DFT results

Ca1 Hf7 O16 Sr1 [R3, no. 146] by r2SCAN meta-GGA -> net magnetization 0.00 μ_B/atom
B1 S3 Tl3 [P21/m, no. 11] by r²SCAN+rVV10 -> net magnetization 0.00 μ_B/atom
chalcopyrite silver indium selenide by HSE06+D3 -> net magnetization 0.00 μ_B/atom
Cr7 Ho8 Mo1 O32 [I222, no. 23] by r²SCAN+U (remark: 4f moments left out) -> net magnetization 0.17 μ_B/atom
Dy1 K1 S2 [P63/mmc, no. 194] by r2SCAN meta-GGA (remark: 4f moments left out) -> net magnetization 0.00 μ_B/atom
Ba2 Cu1 O4 Sc1 [P4/mmm, no. 123] by HSE06 hybrid DFT -> net magnetization 0.00 μ_B/atom
In4 Pd2 Sc1 [P4/mmm, no. 123] by r2SCAN meta-GGA -> net magnetization 0.00 μ_B/atom
Mg1 Pt1 Sr1 [Pnma, no. 62] by r2SCAN meta-GGA -> net magnetization 0.00 μ_B/atom
Cd1 Li2 Si1 Te4 [I-42m, no. 121] by HSE06+D3 -> net magnetization 0.00 μ_B/atom
Cu2CdSnSe3S [Cm] by HSE06 hybrid DFT -> net magnetization 0.00 μ_B/atom
CaNd5In3 [P-62m] by r2SCAN meta-GGA (remark: 4f moments left out) -> net magnetization 0.21 μ_B/atom
KNaS2 [P-62m] by r²SCAN+rVV10 -> net magnetization 0.00 μ_B/atom
K1 Te4 Zr2 [R-3m, no. 166] by r²SCAN+rVV10 -> net magnetization 0.00 μ_B/atom
Pd2P2O7 [C2/c] by r2SCAN meta-GGA -> net magnetization 0.00 μ_B/atom
B19 MoIr [Pmma] by r2SCAN meta-GGA -> net magnetization 0.00 μ_B/atom
Cu3 Pd4 Sb1 [Pmma, no. 51] by r²SCAN+rVV10 -> net magnetization 0.00 μ_B/atom
MgCdTeS [P3m1] by HSE06 hybrid DFT -> net magnetization 0.00 μ_B/atom
Bi1 Te3 Y1 [P21/m, no. 11] by r²SCAN+D4 -> net magnetization 0.00 μ_B/atom
Ag8 Al1 Cd16 Ga7 S32 [Cm, no. 8] by r²SCANh -> net magnetization 0.00 μ_B/atom
As1 Dy3 Se2 [Immm, no. 71] by r²SCAN+rVV10 (remark: 4f moments left out) -> net magnetization 0.00 μ_B/atom
Al3 La2 [Cmce, no. 64] by r2SCAN meta-GGA -> net magnetization 0.00 μ_B/atom
Al3 La2 Pd4 [Cmce, no. 64] by r²SCAN+rVV10 -> net magnetization 0.00 μ_B/atom
B2 Ir1 Mo2 [Pnnm, no. 58] by r2SCAN meta-GGA -> net magnetization 0.00 μ_B/atom
Pt1 Rh2 Sm1 [R-3m, no. 166] by r2SCAN meta-GGA (remark: 4f moments left out) -> net magnetization 0.00 μ_B/atom
As1 O4 Pb1 Rb1 [Pnma, no. 62] by r2SCAN meta-GGA -> net magnetization 0.00 μ_B/atom
Eu2SiN3 [Cmce] by r2SCAN meta-GGA -> net magnetization 2.17 μ_B/atom
Al4 Ga2 O9 [C2/m, no. 12] by HSE06 hybrid DFT -> net magnetization 0.00 μ_B/atom
Ca3 La3 Pt4 [R-3, no. 148] by r²SCAN+rVV10 -> net magnetization 0.00 μ_B/atom
Ca3Mo2O7 [Cmc21] by r2SCAN meta-GGA -> net magnetization 0.00 μ_B/atom
Cr7 O24 P6 [P-1, no. 2] by r²SCANh -> net magnetization 0.00 μ_B/atom
Li5 Mn2 Ni3 O10 [P-1, no. 2] by r²SCAN+U -> net magnetization 0.00 μ_B/atom
Al1 Au8 In2 [Immm, no. 71] by r2SCAN meta-GGA -> net magnetization 0.00 μ_B/atom